Calculated properties

DFT (r2SCAN) predicts that an In atom (bonded to 6 O; 3.65 Å from the defect) at an O vacancy (charge 0; the missing O was bonded to 2 In, 1 Ga and 1 Zn; nearest metals In at 1.4 Å, Ga at 1.7 Å, Zn at 2.5 Å, In at 2.5 Å and In at 3.7 Å) in amorphous indium gallium zinc oxide with an atomic ratio of In:Ga:Zn = 3:1:1 (remark: not checked against measurements; a learned potential made the glass; with the core hole its sign may differ) has an initial-state In 1s binding energy relative to the average for indium in the defect-free film of 0.05 eV and a change in the atom's initial-state In 1s binding energy on introducing the defect of -0.03 eV.
DFT (r2SCAN) predicts that an In atom (bonded to 6 O; 3.81 Å from the defect) at an O vacancy holding one H (charge +1; as H on metal; the missing O was bonded to 2 In, 1 Ga and 1 Zn; nearest metals Zn at 2.0 Å, In at 2.1 Å, Ga at 2.3 Å, In at 2.5 Å and Zn at 3.2 Å) in amorphous indium gallium zinc oxide with an atomic ratio of In:Ga:Zn = 3:1:2 (remark: not checked against measurements; a learned potential made the glass; without the cell's charged background, about 0.2 eV higher per unit of positive charge; with the core hole its sign may differ) has an initial-state In 1s binding energy relative to the average for indium in the defect-free film of -0.09 eV and a change in the atom's initial-state In 1s binding energy on introducing the defect of 0.34 eV.
DFT (r2SCAN) gives an In atom (bonded to 6 O; 3.80 Å from the defect) at an O vacancy (charge +2; the missing O was bonded to 1 In and 3 Zn; nearest metals Zn at 2.0 Å, Zn at 2.2 Å, Zn at 2.5 Å, In at 2.6 Å and Zn at 3.4 Å) in amorphous ternary oxide containing indium and zinc in a mole ratio of 1 to 1 (remark: not checked against measurements; a learned potential made the glass; without the cell's charged background, about 0.2 eV higher per unit of positive charge; with the core hole its sign may differ) an initial-state In 1s binding energy relative to the average for indium in the defect-free film of -0.04 eV and a change in the atom's initial-state In 1s binding energy on introducing the defect of -0.08 eV.
DFT (r2SCAN) gives an In atom (bonded to 6 O; 3.09 Å from the defect) at interstitial H (charge -1; as a hydroxyl; nearest metals Zn at 2.6 Å, In at 2.8 Å, Ga at 2.9 Å, Ga at 2.9 Å and In at 3.1 Å) in reduced-density amorphous InGaZnO4 (ρ = 5.53 g cm⁻³) (remark: not checked against measurements; a learned potential made the glass; it may ionize in a larger cell; metals trap two of the electrons, and in HSE06 such forms are almost never as stable as charge +1; without the cell's charged background, about 0.2 eV higher per unit of positive charge; with the core hole its sign may differ) an initial-state In 1s binding energy relative to the average for indium in the defect-free film of -0.12 eV and a change in the atom's initial-state In 1s binding energy on introducing the defect of 0.06 eV.